[DFT (r2SCAN)] Ti8GeSi7 [No. 2]: density of states at the Fermi energy = 0.24 per eV per atom
[DFT (r2SCAN)] Ca4AuGa [No. 15]: density of states at the Fermi energy = 0.76 per eV per atom
[DFT (r2SCAN)] Sc4MgPdCu2 [No. 166]: density of states at the Fermi energy = 0.71 per eV per atom
[DFT (r2SCAN)] Au6GeBi2 [No. 164]: density of states at the Fermi energy = 0.34 per eV per atom
[DFT (r2SCAN)] HfZrW4 [F-43m]: density of states at the Fermi energy = 0.37 per eV per atom
[r2SCAN+rVV10] Pd3VSe4 [No. 215]: density of states at the Fermi energy = 0.96 per eV per atom
[DFT (r2SCAN)] La2Pt4AuGa3 [P-4m2]: density of states at the Fermi energy = 0.35 per eV per atom
[DFT (r2SCAN)] YFe2Al2C [P4/mmm]: density of states at the Fermi energy = 0.40 per eV per atom